Calculated properties

Compound  Symmetry  System  Functional  Remark  Result
SnSeTe  -  sheet, +2% biaxial strain in its plane  r2SCAN+rVV10  -  CBM depth below vacuum 5.69 eV
Ir4Co  R-3m  -  MACE-MPA-0 (machine-learned potential)  -  V/N 13.9 Å3/atom
CaMgRh2Si2  P-3m1  -  PET-OMat-S (machine-learned potential)  -  formation enthalpy -0.73 eV per atom
Li2BaSiO4  I-42m  -  PBEsol  without LO-TO splitting  maximum zone-center phonon frequency (no LO-TO splitting) 847 cm⁻¹